First-principles data

At the r2SCAN-D4//ωB97X-D3(BJ) level, the dissociation of an isolated ClO2 molecule into ClO and O⁻ upon capture of a free electron (remark: not checked against measurements) shows a thermochemical threshold at 0 K of 1.34 eV.
At the CCSD(T)//ωB97X-D3(BJ) level, the gas-phase dissociative electron attachment e⁻ + ZrCl(NMe2) → Zr(NMe2)⁻ + Cl (remark: not checked against measurements; a ground state's spin is unsure) shows a thermochemical threshold at 0 K of 4.66 eV.
According to r2SCAN-D4//ωB97X-D3(BJ), dissociative electron ionisation of an isolated GaCl2I molecule giving neutral GaClI, Cl⁺ and 2 outgoing electrons (remark: not checked against measurements) has a thermochemical threshold at 0 K of 17.01 eV.
According to r2SCAN-D4//ωB97X-D3(BJ), the gas-phase dissociative electron attachment e⁻ + RuOI2 → RuI2⁻ + O (remark: not checked against measurements; a ground state's spin is unsure) has a thermochemical threshold at 0 K of 2.03 eV.